According to r2SCAN meta-GGA, half-Heusler MnPtSn (F-43m) has a net moment of 1.32 μB/atom. When it is measured, the saturation moment per atom is 1.17 μB (C1b).

At the PBE+U level, hexagonal Pr2MoN2O2 (P-6m2, No. 187) (at 2.5 GPa) shows a net moment of 0.74 μB/atom.

According to PBE+U, Cr6MoO12 (R-3) has a net moment of 0.95 μB/atom.

According to DFT-LDA, cubic BaSrFeBiO6 (F-43m, No. 216) (+2.4% biaxial strain in the (001) plane) (remark: not the ground state) has a net moment of 0.30 μB/atom.

At the DFT-LDA level, FeNiO2 (R-3m) shows a net moment of 1.41 μB/atom.

At the DFT (PBEsol) level, rhombohedral PtCoNi6 (R-3m, No. 166) shows a net moment of 0.68 μB/atom.

At the DFT (PBEsol) level, hexagonal FeSe (P63/mmc) shows a net moment of 0.90 μB/atom.

According to LAK, face-centered cubic Co has a net moment of 1.88 μB/atom. Measurements on it find a saturation moment per atom of 1.7 μB (close-packed cubic).

According to DFT-LDA, trigonal Ti3V2S2Se8 (P3m1, No. 156) has a net moment of 0.08 μB/atom.

According to DFT-LDA, trigonal In2HfMnSi2 (P-3m1, No. 164) has a net moment of 0.47 μB/atom.

According to DFT (PBE), spinel MnNi2O4 (remark: not the ground state; doubtful: the cells may be in different spin or electronic states, so their differences needn't come from the stated change) has a net moment of 1.00 μB/atom.

At the LDA (VWN) level, trigonal Co2Pt2SiGe (P3m1, No. 156) shows a net moment of 0.14 μB/atom.